- α-In2Se3-type monolayer of Al2S2Se (S-Al-S-Al-Se from the bottom), relaxed from polar initial positions, fourfold metal on the lower side, sixfold on the upper: r2SCAN+rVV10 (remark: not checked against measurements) shortest Al-S bond distance (Al coordination number 4) 2.17 Å, longest Al-S distance for 4-coordinate Al 2.31 Å, Al–Se bond length for Al in 6-fold coordination 2.44 Å, Al–S bond length for Al in 6-fold coordination 2.57 Å